Calculated properties

- CsCoRhF₆ in Imma: r2SCAN+U electron effective mass for density of states calculations 7.8 m0, Nc at 300 K 5.5e+20 per cm³, energy separation to the next conduction band of the same spin 0.78 eV, effective hole mass 13 m0, valence-band density-of-states effective mass 9.2 m0, Nv at 300 K 7e+20 per cm³
- Nd3Ni13B2 in P6/mmm: r2SCAN number of electrons in occupied 5d states per Nd atom 2.5, centroid of the occupied Nd 5d PDOS (EF = 0) -2.94 eV, number of electrons in occupied 3d states per Ni atom 8.8, centroid of the occupied Ni 3d PDOS (EF = 0) -2.02 eV, number of electrons in occupied 2p states per B atom 2.6, centroid of the occupied B 2p PDOS (EF = 0) -4.32 eV